[r2SCAN+rVV10] β-Si3N4(0001) with 6.0 NH2 and 6.0 NH per nm², etch step (*N)2(*NH)SiH + HCl(g) → (*N)2(*NH)SiCl + H2(g) (HCl replacing H), 1.50 nm² cell: change in zero-point energy from the separated reactants to the transition state = 0.03 eV, zero-point energy correction to the reaction energy from separated reactants to separated products = -0.11 eV